Simulation summary

## wurtzite ZnO (space group No. 186), substitutional arsenic on the zinc site (As_Zn), q = +1, defect density 1×10²⁰ cm⁻³, without phonon-carrier scattering
HSE06 (partly with r²SCAN force constants) + T-matrix and Boltzmann transport results
remark: the same calculation in r2SCAN missed its lab check on dopants that give free carriers; the defect's scattering is probably a little low
average defect scattering rate of 1.5 THz phonons from the force-constant difference alone: 25 ns⁻¹
average defect scattering rate of 2 THz phonons from the force-constant difference alone: 110 ns⁻¹
average defect scattering rate of 3 THz phonons from the force-constant difference alone: 72 ns⁻¹
average defect scattering rate of 4 THz phonons from the force-constant difference alone: 77 ns⁻¹

## ZrCl₄ adsorbed on the clean m-HfO₂(001) surface, molecular adsorbate, areal density 0.95 nm⁻²
rev-vdW-DF2//r²SCAN+rVV10 results
remark: not checked against measurements; partly dissociated, with a bond stretched by over 18%; the surface is metastable, as it has a lower form; a bond of the surface opens
E_slab+ads − E_slab − E_ads,free: -3.67 eV

## formation of SiH₃SiH₂* and SiH₃* from Si₃H₈* on the Si-terminated (111) face of CoSi₂ precoated with silicon at 16.1 at./nm², cell cross-section 1.12 nm^2
RPBE//rev-vdW-DF2 results
transition-state energy relative to the separately adsorbed products: 2.20 eV
saddle-point energy with respect to the gaseous reactant: 1.43 eV
transition-state destabilization relative to the clean surface, both energies referenced to the gas (positive = less stable): 0.18 eV

## H/Si₀.₅Ge₀.₅(100)-(2×1) with two H per dimer (one on each atom), band of the Ge-H stretch of GeH bonded to Ge and two Si (one mode per cell) at the reacting site before the step Si-H* + MoO2Cl2 → Si-MoO2Cl* + HCl, supercell cross-section 1.2 nm²
PBEsol results
remark: one random arrangement of the alloy
vibrational frequency in the harmonic approximation: 2005 cm⁻¹

## tin at the coincidence-site-lattice interface between copper (111) and tantalum-terminated rock-salt TaN(111), one solute per 0.72 nm² of interface, lattice-matched at 13:9 surface cells with a 13.9° twist, mismatch strain of -2.3% and -2.3% taken up by TaN
r2SCAN results
remark: not checked against measurements; an idealized interface, with no sites tried inside the TaN; the partner has distorted
lowest segregation energy, referenced to a substitutional site in bulk Cu (negative values favour segregation): -0.32 eV

## dissociation of adsorbed H₂O into adsorbed OH and H on W(110)
r²SCAN+rVV10//rev-vdW-DF2 results
remark: not checked against measurements
reaction energy E_rxn, non-interacting separate adsorbates: -1.53 eV

## gaseous InH2Cl⁺, doublet, cation of: chlorodihydridoindium
ωB97X-D3(BJ) results
highest Hirshfeld spin population among the hydrogen atoms: 0.77
unpaired spin population on chlorine from Hirshfeld analysis: 0.05

## gaseous Pt(SiH3)2(CH3)2
ωB97X-D3(BJ) results
remark: a species has a lower, rearranged form
dipole moment μ: 1.86 D

## gaseous SiEt3, name: triethylsilicon
ωB97X-D3(BJ) results
charge on the Si atom from Hirshfeld population analysis (HPA): 0.26 e
Hirshfeld charge of each ethyl fragment: -0.09 e
unpaired spin population on silicon from Hirshfeld analysis: 0.74
Hirshfeld spin population on each ethyl ligand: 0.08

## a-InGaZnO₄ at a low density of 5.53 g/cm³, H atom (neighbours Ga at 1.62 Å (which has 4 O), Zn at 2.02 Å (4 O); nearest O at 2.44 and 2.46 Å) at interstitial H (charge -1; as H on metal; nearest metals Ga at 1.6 Å, Zn at 2.0 Å, Ga at 2.6 Å, Zn at 3.1 Å and In at 3.2 Å)
LAK on r²SCAN geometries results
remark: such values missed their lab check, which had only other elements; a learned potential made the glass; usually not the lowest form at this charge
²H quadrupole coupling constant C_Q: 0.057 MHz
electric field gradient asymmetry parameter: 0.46

## gas-phase dissociative electron attachment e⁻ + WEtCl5 → WCl5 + C2H5⁻
PBE0-D3(BJ)//ωB97X-D3(BJ) results
remark: not checked against measurements
thermodynamic energy threshold E_thr at 0 K: 1.30 eV

## cubic Ag₂ScAl (space group No. 225)
PBEsol results
remark: not checked against measurements
resistivity–mean free path product, constant-λ approximation: 13.6 ×10⁻¹⁶ Ω m²

## intermediate in the aqueous cleavage of the Si-N bond of Si(OH)-NH at a corner of the cage Si4(NH)6, whose other corners bear H (a cluster model of silicon nitride) by H3PO4, 3 further explicit waters, etchant at 1 mol/L, associative path; at this point: adduct
B3LYP-D4/C-PCM results
interatomic distance r(Si-N) for the bond to the departing group: 2.160 Å

## TiO₂ with a rutile-type crystal structure, (100) film clamped to the lattice of RhO2, space group Pnn2, the ideal rutile cell's axes
LDA results
remark: the same calculation in PBEsol on the r2SCAN+rVV10 structure missed its lab check
optical dielectric constant along the a axis: 7.69
ion-clamped dielectric constant along b: 7.48
electronic (ion-clamped) permittivity along c: 8.14

## aqueous cleavage of the Si-Si bond of Si(BH3⁻)(SiH3)(OH)-SiH3 (a cluster model of silicon with boron) by water, adduct-free direct route in pure H₂O, 3 explicit waters in addition to the reactants
ωB97M-V/C-PCM//B3LYP-D4 results
remark: this method missed its lab check; the change with temperature is unreliable
log10(k_Eyring/s⁻¹) per bond at 80 °C in pure water: -5.0
log10(k_Eyring/s⁻¹) per bond at 160 °C in pure water: -3.2

## substrate-free ZrO₂ film with a thickness of 6 cation layers, cut parallel to the (010) plane of the polar Pca21 crystal, polar axis: c, adsorbate: O as peroxide, atoms added per face per cell: 2, cell area: 27 Å²
r²SCAN+rVV10 results
remark: not checked against measurements
eff. coordination no., cation layer 1 from the surface, avg. of both faces: 6.5
eff. coordination no., cation layer 2 from the surface, avg. of both faces: 6.6
eff. coordination no., cation layer 3 from the surface, avg. of both faces: 6.8

## Si-Ge bond oxidation in an aqueous medium with H₂O₂ as the oxidizing agent (SiGe represented by a SiH₂(OH)-GeH₃ cluster), extra explicit H2O: 3, etchant: 1 mol/L, reaction type: multistep oxidation
r²SCAN-D4/SMD//B3LYP-D4 results
remark: this method missed its lab check
complexation free energy at 25 °C (reactant complex minus separated reactants): 18.7 kJ mol⁻¹
G(first intermediate, adduct) − G(separated reactants) at 25 °C: 65.3 kJ mol⁻¹
second-intermediate free energy referenced to the free reactants (adduct, 25 °C): 36.0 kJ mol⁻¹
Gibbs energy of the third transition state relative to the separated reactants (Ge-O forms, Si-Ge breaks, O-O breaks and H transfer, 25 °C): 41.8 kJ/mol
Gibbs free energy change from the separated reactants to the product complex at 25 °C: -439.9 kJ mol⁻¹

## initially bare bixbyite In₂O₃(111) surface at hydrogen coverage of 20.3 atoms nm⁻², reaction H(g) → H(surface), 1.78 nm^2 surface supercell
HSE06//r²SCAN+rVV10 results
remark: not checked against measurements; a rebuilt layer, which a real surface needn't reach; electrons probably enter the slab's conduction band, so it's sensitive to the cell and method
ΔEr averaged over coverage from 0 to this value: -2.37 eV

## Nb/o-ZrO₂/Nb stack in short circuit ((001)-oriented Pca2_1 film, (110)-oriented metal), 8 cation layers in the film, Nb (bcc, Im-3m) strained to the film's in-plane lattice, sharp-interface monodomain model, P defined with respect to cubic fluorite
LDA on r²SCAN+rVV10 geometries results
remark: the same calculation in HSE06 missed its lab check
electron barrier height for polarization directed away from the interface: 0.77 eV
conduction-band offset from the electrode Fermi level (P toward the interface): 0.53 eV
hole injection barrier at the electrode from which the polarization points away: 3.06 eV
hole barrier Φh at the interface with positive bound polarization charge: 3.29 eV

## bare GaP(110), reaction PH3(g) → PH2* + H* (dissociative adsorption; PH2 goes to the Ga atom and H to the P atom) at two bonded surface atoms (bare Ga and bare P), slab area 1.25 nm² per cell
HSE06-D3(BJ)//r²SCAN+rVV10 results
remark: its k-points omit Γ, so the gap may be too wide
theoretical E_gap (thin slab, incl. surface states, before reaction): 2.34 eV
energy of the slab's highest occupied state with respect to vacuum prior to reaction: -6.03 eV
slab ε_LUMO referenced to the vacuum level (before reaction): -3.69 eV
theoretical thin-slab Eg at the TS including surface states: 2.40 eV
theoretical HOMO–LUMO gap of the thin slab with adsorbed reaction products (including surface states): 2.38 eV

## a-InZnO (In:Zn = 5:1), In atom (bonded to 6 O; 3.96 Å from the defect) at interstitial H (charge -1; as H on metal; nearest metals In at 1.9 Å, In at 2.0 Å, In at 2.7 Å, In at 2.9 Å and In at 3.4 Å)
HSE06 on r²SCAN geometries results
remark: such values missed their lab check, which had only other elements; a learned potential made the glass; usually not the lowest form at this charge; includes a lasting rearrangement of the glass
quadrupole coupling constant C_Q of ¹¹⁵In: 252 MHz

## cod adsorbed on Al/Ir-terminated IrAl(110), cod: 1,5-cyclooctadiene
detailed balance with unit sticking on r²SCAN+rVV10//rev-vdW-DF2 results
remark: the same calculation in rev-vdW-DF2 missed its lab check on binding energies
log₁₀ of the desorption rate coefficient in s⁻¹ at 200 °C: -4.2
log₁₀ of the desorption rate coefficient in s⁻¹ at 300 °C: -0.2
log₁₀ of the desorption rate coefficient in s⁻¹ at 400 °C: 2.6

## Cu(hfac)(vtms) adsorbed on Al-terminated θ-CuAl2(001) precovered with 15.9 Al per nm², 1.83 nm² cell, hfac: hexafluoroacetylacetonate, vtms: vinyltrimethylsilane, SiC5H12
r²SCAN+rVV10//rev-vdW-DF2 results
remark: the same calculation in rev-vdW-DF2 missed its lab check on clean surfaces; the surface itself rearranges; a bond is so stretched that an adsorbate may be little more than its pieces; an adsorbed state may be short-lived; it may split as it lands
chemisorption or physisorption energy (negative if bound): -3.13 eV
change in adsorbate binding energy from the clean surface (positive = weakened, negative = strengthened): 0.42 eV

## interstitial H near the interface of SiO2 on Si(110), 5.2 Å into the amorphous SiO2 from interface 2, bonded to 1 O at charge +1, bonded to 1 Si at charge -1
HISS results
remark: one site in one model; a lower state of another sort isn't counted; its depth differs with its charge; the same calculation in HSE06 missed its lab check
U_eff (q = 0): -1.14 eV

## Si0.5Ge0.5(100)-(2×1), with one H on each dimer atom versus amorphous HfO2 with 6.7 OH per nm², initial uptake of tetrakis(dimethylamido)hafnium after the inhibitor (dimethylamino)trimethylsilane (100 Pa; a layer with a one-molecule gap in each cell wherever it stays), precursor pressure at the surface 10 Pa
transition-state theory on rev-vdW-DF2//r²SCAN+rVV10 (no better than guessing on published processes) results
remark: this method missed its lab check on sticking probabilities; first steps on ideal surfaces, not a film's selectivity; one patch of a glass that a learned potential made; this approach missed its lab check on selectivity; uptake on H-terminated SiGe may be too low; uptake on HfO2 is rough
log10 of the uptake rate on H-terminated SiGe over that on HfO2 (150 °C): 0.1
log10 of the uptake rate on H-terminated SiGe over that on HfO2 (250 °C): 0.6

## clean Rh(111), Si atom (in ClSi; bonded to Cl, and to 3 Rh of the surface) of reacted SiH3Cl (split into ClSi (on Rh) and 3 × H (on Rh)), θ = 1.01 nm⁻²
PBEsol ΔSCF on r²SCAN+rVV10 geometries results
remark: not checked against measurements; other products may be lower
Si 2p3/2 core-level shift with respect to gaseous SiH₃Cl (its Si bound to 3 H and Cl) after addition of the adsorbate-free surface work function: -2.87 eV

## a-InZnO (In:Zn = 1:2), Zn atom (neighbours O at 1.96, 2.00, 2.00 and 2.02 Å; H at 1.76 Å; nearest metal Zn at 2.88 Å; 1.76 Å from the defect) at an O vacancy holding two H (charge +1; as two H on metals; the missing O was bonded to 2 In and 2 Zn; nearest metals Zn at 1.9 Å, In at 2.1 Å, In at 2.3 Å, Zn at 3.0 Å and Zn at 3.4 Å)
HSE06 on r²SCAN geometries results
remark: a learned potential made the glass; this form is never the stable one in HSE06
s contribution to the local spin moment in the PAW sphere: -0.008 electrons
atomic p spin population (PAW sphere): 0.000 electrons
on-site d spin population (PAW sphere): 0.065 electrons

## tetragonal BaPt₂Cd₄ (space group No. 136), r2SCAN-optimized geometry
PBEsol + Boltzmann transport with a constant relaxation time results
remark: the same calculation in r2SCAN missed its lab check on Hall coefficients for a constant mean free path
initial slope dρ_H/dB of the ordinary Hall resistivity for B ∥ a at 295 K (negative if electron-like): 1.80 ×10⁻¹⁰ m³/C
RH (ordinary, B → 0, B ∥ c, T = 295 K, negative if electron-like): 4.19 ×10⁻¹⁰ m³/C
direction-averaged ordinary low-field Hall coefficient RH at 295 K (negative for electrons): 2.60 ×10⁻¹⁰ m³/C

## the gas-phase ligand exchange SiCl4 + SiH3N(CH3)2 → SiCl3N(CH3)2 + SiH3Cl
ωB97M-V//ωB97X-D3(BJ) results
remark: not checked against measurements
298 K reaction enthalpy: -31.7 kJ mol⁻¹
Gibbs free energy change for the reaction at 100 °C and 1 bar: -34.0 kJ mol⁻¹
Gibbs free energy change for the reaction at 200 °C and 1 bar: -34.1 kJ mol⁻¹
Gibbs free energy change for the reaction at 300 °C and 1 bar: -34.1 kJ mol⁻¹
Gibbs free energy change for the reaction at 400 °C and 1 bar: -34.0 kJ mol⁻¹

## clean anatase TiO₂(101) with adsorbed SF₄, coverage 0.86 per nm², reacted: split into SF3 (on O) and F (on Ti), 1 S-F bond opened
HSE06-D3//r²SCAN+rVV10 results
remark: not checked against measurements
E_ads for reactive adsorption from the gas phase (negative if exothermic): -1.10 eV

## clean Ir(111), F atom (bonded to S; F-S 1.57 Å; one of 2 alike) of intact adsorbed SF4, θ = 0.98 nm⁻²
r²SCAN on r²SCAN+rVV10 geometries results
remark: at best metastable, as a reacted form is lower
initial-state Bader charge of F (no core hole): -0.66 e
QTAIM charge of F in the presence of the core hole, including the hole's charge: 0.01 e
Bader electron gain ΔN of the adsorbate in response to core ionization (overestimates the transferred charge): 0.71

## Cl-covered Ge(110), reaction GeH4(g) + Cl* → GeH3* + HCl(g) (exchange with a surface group; the two bonds swap partners) at a surface Ge atom, periodic surface cell, 1.36 nm²
rev-vdW-DF2//r²SCAN+rVV10 results
remark: not checked against measurements; includes a rearrangement after desorption; includes the strain of a crowded layer
effective energy barrier including the desorption step (largest climb from any state to any later state): 2.25 eV